Calculated properties

| formula | symmetry | functional | result |
|---|---|---|---|
| RbCoNpN3 | P-1 | r²SCAN | per-atom electron population of the occupied Np(5f) states 3.9; mean energy of the filled neptunium 5f states measured from the valence band edge -1.77 eV; per-atom electron population of the occupied N(2p) states 3.9; mean energy of the filled nitrogen 2p states measured from the valence band edge -3.85 eV |
| C8H8Cl2CoN4 | I4_122 | r2SCAN+rVV10 | per-atom electron population of the occupied Co(3d) states 7.3; mean energy of the filled cobalt 3d states measured from the valence band edge -1.92 eV; per-atom electron population of the occupied C(2p) states 2.4; mean energy of the filled carbon 2p states measured from the valence band edge -5.97 eV; per-atom electron population of the occupied N(2p) states 3.2; mean energy of the filled nitrogen 2p states measured from the valence band edge -5.14 eV |
| Ce2RuZn4 | P4/nmm | r²SCAN | per-atom electron population of the occupied Ce(5d) states 3.0; normalized first moment of the occupied Ce 5d projected density of states about E_F -2.58 eV; per-atom electron population of the occupied Ce(4f) states 1.2; normalized first moment of the occupied Ce 4f projected density of states about E_F -0.88 eV; per-atom electron population of the occupied Ru(4d) states 7.5; normalized first moment of the occupied Ru 4d projected density of states about E_F -2.50 eV |
| Sc3MnGa3Ge2 | P-62m | r²SCAN | per-atom electron population of the occupied Ga(4p) states 2.4; normalized first moment of the occupied Ga 4p projected density of states about E_F -3.77 eV; per-atom electron population of the occupied Ge(4s) states 1.3; normalized first moment of the occupied Ge 4s projected density of states about E_F -9.26 eV; per-atom electron population of the occupied Ge(4p) states 3.1; normalized first moment of the occupied Ge 4p projected density of states about E_F -3.37 eV |